DFT results

cubic YScPd2 (Fm-3m, no. 225), neutral Pd on the Y site (Pd_Y), 32-atom simulation cell by r2SCAN meta-GGA → N(E) within ~0.4 eV of EF 0.592 states/eV per atom
orthorhombic Sc2InN (Cmcm, no. 63) by r2SCAN+D3(BJ)-ATM → cell volume per atom 16.7 A^3/atom
SnBr2 (P63/m), (10-11) surface, 8.1 Å film by DFT-LDA → valence band maximum below the vacuum level 6.56 eV
hexagonal KCoCl3 (P6_3/mmc, no. 194), (10-10) facet, 5.9 Å thick film by HSE06 hybrid DFT (remark: doubtful: the reference from which the result counts may be unsound) → surface energy γ 0.06 J m⁻²
monoclinic Hf2ZrSnSe8 (P2/m, no. 10), Se-site P (P_Se) (site 2 of 4), substituted fraction x = 1/16 by rVV10 → ΔE_sub 1.79 eV
MgNi (P63/mmc) by DFT-LDA → N(E) within ~0.4 eV of EF 0.728 states/eV per atom
rhombohedral Al5PAsSb3 (R3m, no. 160), Al-site Si (Si_Al) (next to 3 P and 1 Sb), substituted fraction x = 1/20 by HSE06 hybrid DFT (remark: doubtful: it includes the strain energy of another functional's geometry) → ΔE_sub 2.08 eV
GeSi7 (Pmn21), Sn substituting for Ge, 1 in 4 by WC → computed width of the largest electronic gap close to EF 0.262 eV, computed energy gap between occupied and unoccupied states 0.262 eV
tetragonal Y5RuAg4 (P4/mmm, no. 123), (101) facet, 10.3 Å thick film by HSE12s → work function φ 3.41 eV
trigonal PtAgBi2 (P-3m1, no. 164), (10-10) facet, 3.8 Å thick film by BLYP → N(E) within ~0.2 eV of EF 0.286 states/eV per atom
HfPtPd2 (I4/mmm), (100) surface, 7.9 Å film by r2SCAN+D3(BJ) → work function φ 4.34 eV
rhombohedral Zr2TaSe6 (R-3, no. 148), isolated sheet, 1L by DFT-LDA → work function φ 5.29 eV
monoclinic Ta2VO6 (C2/m, no. 12) by r2SCAN+rVV10 (remark: doubtful) → electron effective mass m* 1.52 mₑ
rhombohedral Ga2Al3N4P (R3m, no. 160) by DFT (PBEsol) (remark: doubtful: it relaxed to a cell whose proportions differ from the given one's by over 8%) → N(E) within ~0.4 eV of EF 0.095 states/eV per atom
orthorhombic La2NiS (Cmcm, no. 63), (001) facet, 6.2 Å thick film by r2SCAN meta-GGA (remark: doubtful) → N(E) within ~0.2 eV of EF 0.527 states/eV per atom
triclinic GaPSe3Te (P1, no. 1), Ga-site Si (Si_Ga), substituted fraction x = 1/6 by HSE06 hybrid DFT → computed width of the largest electronic gap close to EF 1.483 eV, computed energy gap between occupied and unoccupied states 0.000 eV
tetragonal Mg3Sc4Al (P4/mmm, no. 123), (110) facet, 9.9 Å thick film by DFT (PBEsol) → N(E) within ~0.2 eV of EF 1.324 states/eV per atom
CaLaCuSSe2 (Cmcm), Sc substituting for Ca, 1 in 6 by r2SCAN meta-GGA → computed width of the largest electronic gap close to EF 1.168 eV, computed energy gap between occupied and unoccupied states 0.000 eV
trigonal ScIn2Ga3N6 (P3m1, no. 156) by DFT (PBEsol) → Voigt–Reuss–Hill shear modulus 65.81 GPa, Hill Young's modulus EH 173.2 GPa, stiffness matrix element C11 252.7 GPa, stiffness matrix element C12 109.8 GPa
tetragonal Y4HfN5 (I4/m, no. 87), (110) facet, 5.3 Å thick film by r2SCAN+SOC → computed VBM–CBM gap 0.00 eV
GeCu2O4 (Fddd), W substituting for Ge, 1 in 4 by DFT (PBEsol) → net spin magnetisation per cell 0.002 μ_B, max. atomic spin moment ms 0.456 μ_B
ferberite (FeWO4), (001) facet, 9.8 Å thick film by DFT (PBEsol) → max. atomic spin moment ms 3.423 μ_B
tetragonal RuRhPt2Al4 (P4mm, no. 99) by DFT (PBEsol) → stiffness matrix element C33 377.3 GPa, stiffness matrix element C44 102.1 GPa, ν (Hill average) 0.337
Y2OS2 (P21/c), (001) surface, 10.1 Å film by GAM → E_vac − E_CBM 3.33 eV